DFT results

compound  system  theory  remark  result
Ru(0001) with 1 ML of H in fcc sites  surface Ru atom (bonded to 4 H and 9 Ru, and to Al of the adsorbate; 0.2 Å above the adsorbate-free surface's top heavy atom; one of 2 alike) beside intact adsorbed AlH3(NMe3), coverage 0.99 × 10¹⁴ cm⁻²  r²SCAN ΔSCF on r²SCAN+rVV10 geometries  its lab check passed, but had no case like this  Ru 3d5/2 core-level binding energy (CLBE, Fermi-level reference, aligned to one measured peak) 279.97 eV; Ru 3d5/2 relative binding energy (substrate line set to zero) -0.03 eV; initial-state Ru 3d5/2 chemical shift referenced to the substrate signal -0.13 eV; final-state (screening) contribution to the Ru 3d5/2 binding energy shift from the substrate line 0.10 eV
bare (0001) face of beta-Si3N4  Ru atom (bonded to 7 C, and to N and Si of the surface) of intact adsorbed RuCp2, coverage 0.67 × 10¹⁴ cm⁻²  r²SCAN ΔSCF on r²SCAN+rVV10 geometries  its lab check passed, but had no case like this; the surface is metastable, as it has a lower form; partly dissociated, with a bond stretched by over 18%; its calibration, in a metal, may not carry over; less sure, as electrons probably drifted into a level that the hole pulls down; less sure for a transition metal in a compound  binding energy E_b of the ruthenium 3d5/2 level with respect to the vacuum level of the surface without adsorbates (calibrated to one measured line) 286.61 eV
bare Co(0001) surface  Ru atom (bonded to 8 C, and to 3 Co of the surface) of intact adsorbed (benzene)(1,3-cyclohexadiene)ruthenium, coverage 1.19 × 10¹⁴ cm⁻²  PBEsol ΔSCF on r²SCAN+rVV10 geometries  its lab check passed, but had no case like this; partly dissociated, with a bond stretched by over 18%; its calibration, in a metal, may not carry over; less sure for a transition metal in a compound  Ru 3d5/2 core-level binding energy (CLBE, Fermi-level reference, aligned to one measured peak) 279.87 eV
clean Si(100)-p(2×2) with buckled dimers  Ru atom (in O4Ru; bonded to 4 O) of reacted RuO4 (inserted into a surface Si-Si bond), coverage 0.85 × 10¹⁴ cm⁻²  PBEsol ΔSCF on r²SCAN+rVV10 geometries  its lab check passed, but had no case like this; its calibration, in a metal, may not carry over; other products may be lower; less sure, as electrons probably drifted into a level that the hole pulls down; about the mean of a spin-split line; less sure for a transition metal in a compound  binding energy E_b of the ruthenium 3d5/2 level with respect to the vacuum level of the surface without adsorbates (calibrated to one measured line) 285.42 eV